Relaxed structures from a DFT study of these cases:
- F on N's site with added H near the interface of Si3N4 on the polar faces of GaN
- F on N's site near the interface of Si3N4 on the polar faces of GaN

They can include metastable forms and reference structures, such as a clean host or a free molecule. Learned potentials proposed many of the starting structures, and made any amorphous part.

A periodic cell (FGa75H22N145Si50, charge +2, net moment 1 μB), relaxed in r2SCAN:
293
Lattice="11.4786 0 0 -0.4415 11.4701 0 -0.2932 -0.2245 23.9293" pbc="T T T"
H 7.226 10.331 0.009
N 10.164 1.227 0.439
N 0.035 6.628 0.537
N 9.18 4.399 0.674
N 6.129 4.983 0.749
N 6.988 1.967 0.789
N 3.842 2.715 0.834
N 0.759 3.571 0.829
N 3.068 5.769 0.839
N 2.176 8.861 0.789
N 10.533 9.636 0.756
N 4.302 11.092 0.779
N 8.299 7.356 0.914
N 5.258 8.08 0.871
N 1.682 0.459 1.005
N 7.415 10.41 0.998
Ga 8.726 2.506 1.241
Ga 1.797 7.021 1.325
Ga 10.127 7.829 1.323
Ga 9.222 10.976 1.3
Ga 6.538 0.278 1.446
Ga 0.323 1.755 1.384
Ga 5.702 3.185 1.399
Ga 10.94 4.88 1.394
Ga 7.841 5.556 1.433
Ga 4.759 6.261 1.395
Ga 0.825 10.103 1.369
Ga 3.468 0.931 1.48
Ga 2.584 4.09 1.452
Ga 6.989 8.621 1.527
Ga 3.924 9.335 1.482
N 0.36 1.729 3.333
N 8.798 2.503 3.262
N 10.968 4.809 3.31
N 1.718 7.099 3.309
N 10.109 7.843 3.303
N 0.818 10.135 3.324
N 9.218 10.94 3.284
N 6.531 0.199 3.396
N 3.467 0.945 3.406
N 5.653 3.258 3.36
N 2.573 4.002 3.394
N 7.872 5.537 3.354
N 4.822 6.317 3.368
N 6.99 8.622 3.434
N 3.906 9.367 3.4
Ga -0.015 6.569 3.932
Ga 10.523 9.661 3.939
Ga 1.683 0.449 4.012
Ga 10.08 1.237 3.993
Ga 7.012 1.998 3.958
Ga 3.905 2.744 4.029
Ga 0.812 3.509 3.992
Ga 9.21 4.267 3.97
Ga 6.102 5.027 4.011
Ga 3.038 5.806 3.966
Ga 8.315 7.324 3.951
Ga 5.226 8.082 4.046
Ga 2.129 8.861 4.009
Ga 7.452 10.428 3.998
Ga 4.352 11.15 4.059
N 10.097 1.222 5.949
N 7.009 1.987 5.925
N 0.821 3.489 5.94
N 9.219 4.281 5.925
N 3.034 5.798 5.932
N -0.015 6.531 5.871
N 8.311 7.335 5.902
N 10.522 9.631 5.934
N 1.681 0.433 5.968
N 3.902 2.733 5.972
N 6.119 5.03 5.953
N 5.224 8.1 5.981
N 2.118 8.878 5.958
N 7.459 10.418 5.95
N 4.342 11.158 5.995
Ga 10.111 7.806 6.252
Ga 6.56 0.212 6.603
Ga 3.446 0.959 6.627
Ga 0.381 1.721 6.632
Ga 8.761 2.496 6.584
Ga 5.675 3.241 6.59
Ga 2.584 4.018 6.597
Ga 10.991 4.76 6.572
Ga 7.881 5.549 6.561
Ga 4.793 6.3 6.591
Ga 1.729 7.078 6.56
Ga 6.999 8.637 6.559
Ga 3.889 9.373 6.611
Ga 9.209 10.921 6.625
Ga 0.796 10.134 6.651
F 10.119 7.181 8.093
N 8.742 2.536 8.53
N 5.665 3.241 8.537
N 11.02 4.704 8.531
N 7.874 5.591 8.503
N 4.801 6.3 8.538
N 1.728 7.09 8.508
N 6.997 8.658 8.505
N 3.867 9.361 8.548
N 6.542 0.201 8.56
N 3.442 0.962 8.575
N 0.397 1.707 8.599
N 2.587 4.019 8.553
N 0.765 10.127 8.623
N 9.197 11.005 8.57
Ga 9.201 4.318 9.138
Ga 5.214 8.1 9.144
Ga 10.072 1.297 9.21
Ga 6.988 1.987 9.195
Ga 3.904 2.747 9.223
Ga 6.122 5.012 9.167
Ga 3.048 5.792 9.199
Ga 0.111 6.398 9.177
Ga 8.203 7.358 9.198
Ga 7.455 10.432 9.208
Ga 4.318 11.144 9.186
Ga 1.717 0.439 9.304
Ga 0.865 3.462 9.26
Ga 2.113 8.864 9.251
H 9.657 8.584 9.398
Ga 10.517 9.903 9.476
N -0.082 6.662 11.03
N 10.059 1.271 11.147
N 9.192 4.358 11.055
N 6.135 4.991 11.111
N 2.998 5.817 11.139
N 8.333 7.37 11.075
N 5.247 8.06 11.074
N 4.28 11.101 11.116
N 6.991 1.972 11.156
N 3.896 2.768 11.17
N 0.828 3.542 11.245
N 2.137 8.851 11.195
N 7.445 10.41 11.171
N 1.727 0.445 11.274
N 10.573 9.836 11.47
Ga 6.477 0.167 11.725
Ga 8.766 2.583 11.712
Ga 10.948 4.873 11.674
Ga 4.794 6.263 11.714
Ga 10.086 7.955 11.739
Ga 6.99 8.613 11.73
Ga 5.665 3.223 11.789
Ga 7.858 5.617 11.754
Ga 1.675 7.07 11.828
Ga 3.933 9.293 11.766
Ga 3.497 0.979 11.874
Ga 0.352 1.721 11.869
Ga 2.606 4.061 11.935
Ga 9.112 11.057 11.963
Ga 0.954 10.139 12.085
H 0.211 1.511 13.401
H 3.755 1.124 13.45
N 6.107 0.002 13.554
N 8.94 2.955 13.562
N 10.795 5.201 13.59
N 5.013 6.102 13.603
N 9.997 7.81 13.629
N 6.985 8.281 13.603
N 8.075 5.772 13.656
N 1.4 7.131 13.738
N 4.065 8.679 13.747
N 2.956 4.275 13.802
N 5.582 3.134 13.867
N 9.027 0 13.956
H -0.014 4.532 14.011
N 1.591 9.819 13.982
H 6.554 3.382 14.091
Si 9.149 4.573 14.102
H 4.267 9.615 14.136
Si 8.403 7.418 14.16
Si 5.498 7.606 14.205
Si -0.217 6.836 14.273
Si 4.562 4.647 14.363
H 0.45 2.652 14.457
Si 2.393 8.33 14.493
H 9.326 10.972 14.51
Si 5.597 1.329 14.588
Si 6.957 11.175 14.634
Si 8.83 1.724 14.733
N 0.553 3.398 15.15
N 7.252 1.373 15.296
Si 2.178 3.898 15.27
Si 0.9 10.594 15.269
N 1.518 0.801 15.512
N 10.671 10.634 15.682
N 3.372 2.729 15.849
N 9.213 4.323 15.764
N 4.654 0.447 15.908
N 10.099 1.832 15.919
N 5.697 7.638 15.913
N 8.474 7.855 15.861
N 6.588 10.164 15.932
N -0.383 6.781 16.019
N 4.715 4.822 16.093
Si 10.623 3.452 16.182
N 2.808 8.03 16.176
Si -0.104 0.795 16.288
Si 3.021 1.168 16.284
H 9.048 5.107 16.382
N 1.958 5.247 16.398
Si 7.041 8.578 16.447
Si 9.808 7.575 16.903
Si 4.379 7.915 16.91
N 1.29 10.019 16.906
Si 5.269 10.852 16.924
Si 4.543 3.329 16.986
H 6.426 2.049 17.072
Si 3.451 5.381 17.207
Si 0.508 5.742 17.156
Si -0.365 10.184 17.303
N 4.25 9.564 17.539
N 11.087 4.195 17.624
Si 2.514 9.157 17.607
N 5.696 2.346 17.728
H 6.811 6.032 17.842
N 2.591 1.338 17.933
N 10.305 8.902 17.947
N -0.145 0.303 18.009
N 9.401 6.42 18.09
N 4.066 6.684 18.108
N 6.858 0.104 18.178
N 3.497 3.988 18.204
N 7.088 8.751 18.159
H 2.037 0.598 18.336
H 8.748 2.128 18.647
N 0.61 6.734 18.593
Si 7.93 5.977 18.795
Si 2.673 2.716 18.939
Si 7.374 10.343 18.884
N 9.642 2.191 19.13
Si 10.065 3.871 19.056
Si 5.922 1.256 19.154
N 8.359 4.412 19.338
N 2.114 8.833 19.343
Si 10.356 0.666 19.413
Si 10.57 6.495 19.372
N 8.98 10.653 19.512
Si 10.114 9.278 19.649
Si 6.504 8.107 19.72
Si 4.279 6.261 19.828
Si 1.611 7.251 19.941
N 4.982 -0.085 19.962
N 1.305 3.008 19.988
N 3.806 2.284 20.132
N 10.933 4.962 20.084
N 5.431 4.886 20.173
N 2.567 5.841 20.277
N 7.502 6.845 20.253
N 9.907 7.752 20.323
N 4.897 7.907 20.281
N 6.642 9.736 20.324
N 6.4 2.456 20.375
Si 7.115 4.022 20.43
N 2.142 0.297 20.513
Si 1.132 4.642 20.61
N -0.025 9.868 20.61
Si 1.72 10.041 20.584
Si 4.897 3.351 20.75
Si 3.775 0.723 20.793
Si 4.786 9.714 20.804
Si 1.125 1.571 21.049
N 10.985 0.916 21.136
H -0.387 10.686 21.116
Si 8.698 7.358 21.468
H 0.165 8.213 21.525
N 0.712 7.352 21.569
N 3.139 9.857 21.689
Si 7.269 10.075 21.915
N 8.363 0.272 22.15
N 7.359 4.292 22.171
N 0.785 4.806 22.325
N 8.22 8.733 22.332
N 4.511 3.627 22.411
N 9.55 6.011 22.365
N 5.539 10.128 22.415
H 7.554 0.818 22.474
N 4.068 0.92 22.479
Si 9.796 1.252 22.471
N 10.114 3.021 22.516
N 1.65 2.233 22.575
H 5.486 6.121 22.555
Si -0.159 6.219 22.634
Si 8.963 4.388 22.823
Si 5.782 4.722 22.923
Si 4.061 10.811 22.949
Si 3.437 2.396 23.037
Si 0.366 3.334 23.031
H 1.952 8.63 23.696
H 10.14 9.378 23.664
H 7.955 7.293 23.831
H 4.996 7.911 23.78

A periodic cell (FGa75H22N145Si50, charge +1), relaxed in r2SCAN:
293
Lattice="11.4786 0 0 -0.4415 11.4701 0 -0.2932 -0.2245 23.9293" pbc="T T T"
H 7.201 10.305 0.016
N 10.157 1.238 0.434
N 0.03 6.632 0.547
N 9.181 4.407 0.684
N 1.687 0.441 0.828
N 6.989 1.968 0.798
N 3.836 2.719 0.837
N 0.76 3.569 0.834
N 6.127 4.985 0.762
N 2.169 8.857 0.817
N 10.535 9.639 0.775
N 4.3 11.094 0.782
N 3.055 5.779 0.866
N 8.301 7.359 0.929
N 5.26 8.082 0.891
N 7.406 10.407 1
Ga 8.735 2.502 1.239
Ga 0.4 1.681 1.345
Ga 10.133 7.841 1.337
Ga 9.22 10.981 1.283
Ga 6.523 0.278 1.445
Ga 3.372 0.906 1.445
Ga 5.687 3.175 1.399
Ga 10.948 4.875 1.409
Ga 7.841 5.56 1.448
Ga 4.75 6.265 1.407
Ga 1.783 7.033 1.354
Ga 0.847 10.188 1.353
Ga 2.58 4.088 1.457
Ga 6.992 8.621 1.549
Ga 3.914 9.342 1.487
N 0.354 1.742 3.326
N 8.791 2.51 3.264
N 10.964 4.83 3.335
N 1.691 7.093 3.35
N 10.102 7.854 3.318
N 0.828 10.131 3.331
N 9.207 10.955 3.268
N 6.53 0.197 3.401
N 3.475 0.951 3.399
N 5.65 3.261 3.363
N 2.568 4.006 3.403
N 7.867 5.548 3.374
N 4.809 6.321 3.383
N 3.905 9.364 3.411
N 6.995 8.618 3.459
Ga 7.008 1.997 3.949
Ga 10.536 9.689 3.905
Ga 1.684 0.456 3.97
Ga 10.088 1.246 3.975
Ga 3.898 2.736 4.017
Ga 0.804 3.505 3.984
Ga 9.205 4.267 3.97
Ga 6.09 5.027 4.008
Ga 3.021 5.807 3.976
Ga -0.046 6.592 3.987
Ga 8.329 7.331 3.982
Ga 2.118 8.866 4.012
Ga 7.456 10.433 3.997
Ga 4.341 11.158 4.049
Ga 5.223 8.086 4.055
N 1.692 0.463 5.949
N 10.092 1.236 5.946
N 7.001 1.982 5.926
N 0.81 3.508 5.941
N 9.207 4.275 5.927
N 10.539 9.704 5.861
N 3.897 2.744 5.97
N 6.1 5.03 5.951
N 3.007 5.809 5.951
N -0.08 6.577 5.971
N 8.333 7.338 5.955
N 5.228 8.095 5.996
N 2.119 8.873 5.972
N 7.462 10.411 5.96
N 4.341 11.153 5.997
Ga 10.102 7.921 6.329
Ga 6.558 0.203 6.595
Ga 3.45 0.967 6.61
Ga 0.382 1.73 6.615
Ga 8.752 2.491 6.575
Ga 5.666 3.236 6.583
Ga 2.573 4.02 6.596
Ga 10.971 4.759 6.585
Ga 7.866 5.532 6.55
Ga 4.774 6.297 6.594
Ga 1.702 7.087 6.594
Ga 7.002 8.628 6.577
Ga 3.889 9.368 6.609
Ga 0.812 10.166 6.605
Ga 9.217 10.933 6.601
F 10.123 8.551 8.204
N 8.731 2.502 8.529
N 5.65 3.206 8.535
N 11.008 4.652 8.53
N 7.803 5.485 8.483
N 4.764 6.283 8.546
N 1.645 7.077 8.542
N 7.038 8.597 8.527
N 6.549 0.167 8.56
N 3.466 0.963 8.568
N 0.398 1.691 8.595
N 2.579 4.008 8.56
N 3.881 9.335 8.552
N 0.848 10.175 8.591
N 9.198 10.991 8.574
H 9.854 6.758 8.951
Ga 9.187 4.284 9.127
Ga 5.23 8.072 9.143
Ga 10.069 1.295 9.204
Ga 6.98 1.96 9.188
Ga 3.899 2.74 9.221
Ga 6.072 4.974 9.163
Ga 2.996 5.791 9.204
Ga -0.03 6.403 9.199
Ga 8.227 7.22 9.171
Ga 2.116 8.844 9.238
Ga 7.456 10.39 9.201
Ga 4.32 11.124 9.178
Ga 1.756 0.463 9.29
Ga 0.86 3.45 9.255
Ga 10.614 10.012 9.392
N 8.336 7.381 11.05
N 10.061 1.252 11.145
N 9.195 4.347 11.051
N 6.134 4.978 11.112
N 3.002 5.797 11.146
N -0.046 6.62 11.084
N 5.247 8.043 11.075
N 4.274 11.088 11.113
N 6.989 1.959 11.155
N 3.894 2.751 11.174
N 2.143 8.826 11.187
N 7.431 10.396 11.165
N 1.719 0.423 11.268
N 0.83 3.515 11.252
N 10.553 9.762 11.33
Ga 6.469 0.157 11.721
Ga 8.764 2.571 11.708
Ga 10.956 4.844 11.686
Ga 7.861 5.611 11.739
Ga 4.795 6.249 11.713
Ga 10.095 7.893 11.724
Ga 6.989 8.597 11.718
Ga 5.662 3.21 11.789
Ga 1.688 7.046 11.84
Ga 3.935 9.279 11.758
Ga 3.492 0.961 11.878
Ga 0.352 1.702 11.872
Ga 2.606 4.045 11.937
Ga 9.101 11.026 11.916
Ga 0.957 10.107 12.046
H 0.207 1.488 13.404
H 3.733 1.106 13.451
N 6.106 0.001 13.552
N 8.943 2.955 13.556
N 10.792 5.2 13.601
N 8.083 5.779 13.642
N 5.016 6.101 13.604
N 10 7.825 13.618
N 6.984 8.284 13.597
N 1.404 7.127 13.749
N 4.061 8.68 13.745
N 2.954 4.277 13.803
N 9.033 -0.011 13.937
N 5.581 3.13 13.87
H -0.018 4.536 14.032
N 1.571 9.814 13.965
H 6.553 3.38 14.089
Si 9.148 4.575 14.099
H 4.266 9.617 14.129
Si 8.404 7.426 14.154
Si 5.497 7.608 14.203
Si -0.217 6.841 14.272
Si 4.559 4.648 14.364
H 0.452 2.653 14.462
Si 2.389 8.332 14.493
H 9.331 10.966 14.496
Si 5.608 1.328 14.592
Si 6.962 11.169 14.624
Si 8.839 1.718 14.721
N 0.553 3.4 15.153
N 7.264 1.369 15.286
Si 2.177 3.904 15.273
Si 0.897 10.598 15.26
N 1.524 0.804 15.506
N 10.671 10.642 15.678
N 3.372 2.736 15.849
N 9.202 4.322 15.762
N 4.66 0.456 15.907
N 10.103 1.834 15.91
N 5.697 7.646 15.91
N 8.474 7.863 15.856
N 6.592 10.169 15.93
N -0.387 6.79 16.017
N 4.713 4.831 16.091
Si 10.618 3.457 16.183
N 2.808 8.039 16.174
Si -0.099 0.802 16.288
Si 3.023 1.175 16.283
H 9.04 5.107 16.379
N 1.955 5.255 16.398
Si 7.042 8.585 16.448
Si 9.806 7.584 16.904
Si 4.379 7.924 16.909
N 1.29 10.023 16.896
Si 5.275 10.861 16.927
Si 4.541 3.339 16.986
H 6.432 2.064 17.075
Si 3.449 5.392 17.207
Si 0.504 5.752 17.158
Si -0.363 10.194 17.302
N 4.25 9.574 17.534
N 11.079 4.208 17.619
Si 2.513 9.166 17.61
N 5.698 2.358 17.724
H 6.812 6.041 17.842
N 2.594 1.349 17.929
N 10.303 8.913 17.944
N -0.141 0.312 18.005
N 9.398 6.431 18.09
N 4.066 6.695 18.106
N 6.857 0.116 18.176
N 3.496 3.999 18.199
N 7.089 8.763 18.158
H 2.052 0.606 18.344
N 0.607 6.747 18.591
H 8.739 2.138 18.664
Si 7.927 5.987 18.8
Si 2.672 2.728 18.938
Si 7.375 10.357 18.886
N 9.646 2.202 19.119
Si 10.064 3.883 19.058
Si 5.916 1.27 19.157
N 8.358 4.422 19.34
N 2.109 8.848 19.34
Si 10.364 0.682 19.42
Si 10.568 6.509 19.376
N 8.982 10.669 19.506
Si 6.504 8.121 19.725
Si 10.112 9.293 19.65
Si 4.279 6.273 19.831
Si 1.608 7.266 19.946
N 4.979 -0.071 19.955
N 1.298 3.025 19.965
N 3.815 2.296 20.122
N 10.931 4.976 20.08
N 5.43 4.898 20.17
N 2.567 5.857 20.275
N 7.5 6.857 20.253
N 9.901 7.768 20.321
N 4.896 7.92 20.277
N 6.643 9.75 20.322
N 6.403 2.469 20.374
Si 7.117 4.034 20.439
N 2.144 0.317 20.509
Si 1.129 4.652 20.614
N -0.026 9.886 20.604
Si 1.719 10.062 20.589
Si 3.777 0.737 20.798
Si 4.897 3.364 20.757
Si 4.783 9.732 20.808
N 10.99 0.935 21.135
Si 1.131 1.596 21.054
H -0.386 10.7 21.119
Si 8.696 7.371 21.474
H 0.167 8.234 21.525
N 0.707 7.369 21.567
N 3.139 9.874 21.682
Si 7.264 10.093 21.92
N 8.363 0.286 22.142
N 7.363 4.302 22.177
N 0.777 4.831 22.325
N 8.209 8.745 22.328
N 4.515 3.638 22.414
N 9.548 6.027 22.367
N 5.532 10.145 22.41
H 7.559 0.83 22.478
N 4.078 0.939 22.475
Si 9.802 1.262 22.49
N 1.675 2.301 22.537
N 10.12 3.037 22.517
H 5.493 6.125 22.565
Si -0.162 6.238 22.646
Si 8.969 4.397 22.834
Si 5.784 4.726 22.938
Si 3.427 2.406 23.043
Si 0.38 3.353 23.039
Si 4.051 10.826 22.959
H 1.945 8.622 23.725
H 10.163 9.387 23.683
H 7.955 7.292 23.847
H 5.004 7.912 23.8

A periodic cell (FGa75H22N145Si50, charge +1), relaxed in r2SCAN:
293
Lattice="11.4786 0 0 -0.4415 11.4701 0 -0.2932 -0.2245 23.9293" pbc="T T T"
H 7.232 10.345 0.014
N 10.16 1.23 0.444
N 0.031 6.624 0.545
N 9.183 4.395 0.678
N 1.684 0.431 0.843
N 6.993 1.965 0.802
N 3.837 2.711 0.837
N 0.763 3.558 0.833
N 6.125 4.977 0.755
N 2.164 8.858 0.818
N 10.535 9.632 0.782
N 4.303 11.092 0.783
N 3.057 5.769 0.857
N 8.299 7.351 0.924
N 5.252 8.077 0.874
N 7.415 10.414 1.004
Ga 8.739 2.493 1.245
Ga 1.79 7.028 1.34
Ga 10.132 7.834 1.333
Ga 9.229 10.975 1.305
Ga 6.523 0.276 1.449
Ga 3.372 0.9 1.449
Ga 0.401 1.676 1.356
Ga 5.688 3.169 1.399
Ga 10.948 4.862 1.401
Ga 7.84 5.546 1.434
Ga 4.751 6.259 1.397
Ga 0.84 10.181 1.372
Ga 2.581 4.08 1.456
Ga 6.985 8.623 1.519
Ga 3.911 9.34 1.483
N 0.353 1.734 3.339
N 8.797 2.495 3.273
N 10.964 4.813 3.323
N 1.705 7.092 3.331
N 10.098 7.837 3.317
N 9.217 10.935 3.294
N 6.532 0.193 3.405
N 3.471 0.944 3.404
N 5.648 3.25 3.363
N 2.566 3.999 3.404
N 7.863 5.523 3.354
N 4.813 6.314 3.373
N 6.98 8.622 3.428
N 3.901 9.365 3.406
N 0.813 10.121 3.356
Ga 8.298 7.316 3.932
Ga 10.531 9.657 3.943
Ga 1.682 0.449 3.983
Ga 10.091 1.231 3.995
Ga 7.011 1.993 3.954
Ga 3.896 2.73 4.02
Ga 0.803 3.499 3.993
Ga 9.209 4.258 3.971
Ga 6.09 5.018 4.002
Ga 3.026 5.802 3.968
Ga -0.028 6.572 3.951
Ga 5.216 8.082 4.039
Ga 2.119 8.863 4.012
Ga 7.454 10.425 3.995
Ga 4.343 11.156 4.051
N 7.011 1.981 5.931
N 9.216 4.27 5.933
N 6.097 5.019 5.947
N 3.016 5.805 5.941
N -0.043 6.552 5.91
N 8.276 7.316 5.874
N 1.686 0.451 5.96
N 10.098 1.203 5.969
N 3.896 2.74 5.973
N 0.807 3.504 5.955
N 5.216 8.094 5.98
N 2.124 8.879 5.968
N 10.53 9.623 5.95
N 7.467 10.407 5.959
N 4.348 11.158 5.999
Ga 10.065 7.814 6.246
Ga 7.861 5.525 6.539
Ga 6.99 8.624 6.543
Ga 6.567 0.203 6.598
Ga 3.45 0.965 6.617
Ga 0.384 1.726 6.628
Ga 8.766 2.48 6.584
Ga 5.667 3.23 6.583
Ga 2.576 4.021 6.596
Ga 10.981 4.778 6.589
Ga 4.779 6.295 6.586
Ga 1.716 7.091 6.573
Ga 3.892 9.374 6.606
Ga 0.817 10.155 6.638
Ga 9.224 10.894 6.634
F 9.787 7.247 8.093
N 8.771 2.49 8.539
N 5.665 3.213 8.536
N 7.821 5.495 8.487
N 4.787 6.293 8.539
N 1.715 7.118 8.523
N 7.002 8.629 8.498
N 3.895 9.367 8.548
N 6.58 0.179 8.564
N 3.482 0.986 8.573
N 0.4 1.738 8.606
N 2.58 4.03 8.56
N 11.002 4.8 8.552
N 0.876 10.225 8.601
N 9.262 10.878 8.605
Ga 9.206 4.292 9.134
Ga 5.211 8.092 9.138
Ga 10.097 1.237 9.214
Ga 7.002 1.972 9.193
Ga 3.906 2.759 9.222
Ga 6.085 4.975 9.163
Ga 3.023 5.807 9.2
Ga 0.05 6.538 9.217
Ga 8.104 7.245 9.154
Ga 2.137 8.895 9.241
Ga 7.479 10.394 9.216
Ga 4.34 11.15 9.179
Ga 1.76 0.497 9.299
Ga 0.844 3.513 9.256
H 10.77 8.3 9.425
Ga 10.673 9.87 9.482
N 8.386 7.394 11.006
N 10.072 1.261 11.149
N 9.208 4.35 11.054
N 6.154 4.996 11.11
N 3.014 5.818 11.143
N -0.049 6.621 11.101
N 5.266 8.057 11.071
N 4.294 11.102 11.114
N 7.002 1.969 11.158
N 3.912 2.777 11.175
N 0.84 3.535 11.249
N 2.15 8.851 11.195
N 7.459 10.405 11.177
N 1.749 0.455 11.282
N 10.587 9.84 11.479
Ga 6.491 0.163 11.725
Ga 8.778 2.576 11.709
Ga 10.966 4.854 11.692
Ga 7.888 5.625 11.731
Ga 4.809 6.261 11.712
Ga 10.131 7.949 11.739
Ga 7.015 8.605 11.714
Ga 5.682 3.227 11.792
Ga 1.698 7.066 11.844
Ga 3.948 9.292 11.761
Ga 3.519 0.986 11.874
Ga 0.366 1.719 11.869
Ga 2.615 4.064 11.935
Ga 9.128 11.049 11.964
Ga 0.976 10.145 12.09
H 0.212 1.517 13.402
H 3.802 1.137 13.455
N 6.117 -0.003 13.553
N 8.95 2.956 13.559
N 10.803 5.197 13.608
N 8.093 5.778 13.635
N 5.022 6.104 13.602
N 10.007 7.814 13.629
N 6.999 8.274 13.587
N 4.076 8.682 13.746
N 2.958 4.28 13.803
N 1.413 7.137 13.752
N 5.589 3.14 13.867
N 9.035 0.002 13.959
H -0.01 4.53 14.037
N 1.605 9.826 13.987
H 6.56 3.387 14.098
Si 9.157 4.574 14.099
H 4.281 9.618 14.132
Si 8.415 7.421 14.158
Si 5.509 7.608 14.201
Si -0.207 6.838 14.278
Si 4.565 4.65 14.363
H 0.456 2.652 14.465
Si 2.405 8.336 14.5
H 9.334 10.976 14.514
Si 5.594 1.327 14.58
Si 6.964 11.181 14.636
Si 8.836 1.726 14.732
N 0.559 3.397 15.159
N 7.255 1.379 15.289
Si 2.183 3.903 15.274
Si 0.908 10.598 15.274
N 1.525 0.806 15.512
N 10.68 10.638 15.686
N 3.379 2.733 15.846
N 9.207 4.323 15.763
N 4.66 0.449 15.906
N 10.103 1.835 15.92
N 5.706 7.646 15.908
N 8.48 7.859 15.859
N 6.597 10.169 15.932
N -0.379 6.788 16.022
N 4.719 4.829 16.09
Si 10.622 3.457 16.186
N 2.818 8.036 16.18
Si -0.097 0.8 16.293
Si 3.027 1.173 16.284
H 9.045 5.107 16.382
N 1.961 5.253 16.4
Si 7.049 8.584 16.45
Si 9.813 7.581 16.907
Si 4.389 7.921 16.911
N 1.298 10.023 16.909
Si 5.278 10.858 16.927
Si 4.547 3.336 16.985
H 6.431 2.055 17.07
Si 3.456 5.389 17.208
Si 0.51 5.748 17.162
Si -0.357 10.191 17.311
N 4.259 9.57 17.539
N 11.084 4.206 17.622
Si 2.522 9.161 17.616
N 5.701 2.352 17.723
H 6.818 6.037 17.839
N 2.598 1.347 17.929
N 10.309 8.909 17.949
N -0.138 0.31 18.011
N 9.404 6.428 18.092
N 4.076 6.69 18.107
N 6.862 0.112 18.177
N 3.502 3.995 18.199
N 7.094 8.759 18.159
H 2.056 0.604 18.344
N 0.613 6.742 18.595
H 8.743 2.133 18.668
Si 7.933 5.982 18.798
Si 2.677 2.724 18.938
Si 7.379 10.353 18.888
N 9.649 2.198 19.126
Si 10.068 3.878 19.06
Si 5.919 1.265 19.156
N 8.361 4.417 19.338
N 2.117 8.841 19.345
Si 10.367 0.677 19.425
Si 10.573 6.504 19.378
N 8.985 10.663 19.51
Si 6.508 8.116 19.725
Si 10.117 9.288 19.654
Si 4.285 6.267 19.832
Si 1.613 7.259 19.95
N 4.984 -0.077 19.956
N 1.303 3.019 19.967
N 3.819 2.29 20.12
N 10.935 4.97 20.083
N 5.435 4.892 20.171
N 2.573 5.851 20.277
N 7.504 6.851 20.252
N 9.905 7.762 20.325
N 4.901 7.914 20.28
N 6.646 9.744 20.324
N 6.407 2.463 20.373
Si 7.12 4.028 20.436
N 2.148 0.31 20.509
Si 1.133 4.645 20.616
N -0.021 9.879 20.608
Si 1.724 10.055 20.591
Si 3.781 0.731 20.797
Si 4.901 3.357 20.756
Si 4.787 9.726 20.809
N 10.995 0.926 21.138
Si 1.136 1.588 21.054
H -0.38 10.694 21.122
Si 8.698 7.363 21.474
H 0.171 8.226 21.529
N 0.711 7.36 21.569
N 3.143 9.867 21.685
Si 7.267 10.084 21.921
N 8.369 0.276 22.147
N 7.365 4.294 22.174
N 0.78 4.822 22.326
N 8.211 8.735 22.33
N 4.516 3.631 22.412
N 9.549 6.017 22.366
N 5.536 10.139 22.412
H 7.564 0.821 22.482
N 4.083 0.933 22.474
Si 9.807 1.252 22.494
N 1.679 2.291 22.538
N 10.124 3.025 22.517
H 5.498 6.119 22.56
Si -0.161 6.229 22.645
Si 8.971 4.386 22.83
Si 5.785 4.719 22.932
Si 3.43 2.399 23.043
Si 0.384 3.342 23.038
Si 4.056 10.822 22.96
H 1.933 8.638 23.725
H 10.166 9.389 23.69
H 7.961 7.281 23.841
H 4.983 7.907 23.783
